Calculated properties

| Formula | Space group | Case | Theory | Remark | Result |
|---|---|---|---|---|---|
| Sb2SeTe2 | R3m | sheet, 1 layer | DFT (LDA) | doubtful | CBM depth below vacuum 4.32 eV |
| Al3As2Sb | I-4m2 | S(Sb) center, 1/5 substitution | DFT-PBE | - | lattice parameter a 4.118 Å; lattice parameter c 17.66 Å; avg. dopant–NN distance (4 neighbors) 2.470 Å; change in average atomic volume -2.610 % |
| Be3ZnO4 | Amm2 | - | SevenNet-0 (machine-learned potential) | without LO-TO splitting | highest optical phonon frequency at Γ 865 1/cm |
| CsK3S6 | Cm | - | PET-OMAD-S+D3(BJ) (machine-learned potential) | - | V/N 25.6 A^3/atom |
| Ga2SSe2TeTl2 | Fmm2 | - | DFT-PBEsol | - | formation energy per atom -0.48 eV atom⁻¹ |
| TaWMo intermetallic | Cmmm | - | SevenNet-0 (machine-learned potential) | - | formation energy per atom -0.21 eV atom⁻¹ |
| ordered TaS0.5Se1.5 | P3m1 | I(Se) center (site 3 of 3), 1/12 substitution | PBE+D3(BJ) | - | ΔE_sub -0.05 eV |
| zinc telluride ZnTe | Imm2 | V(Te)^{×} center, 32-atom supercell at -3% (110) epitaxial strain | DFT-PBE | - | average outward relaxation of the first-neighbor shell around the defect -0.146 Å; largest atomic shift in the host crystal 0.875 Å |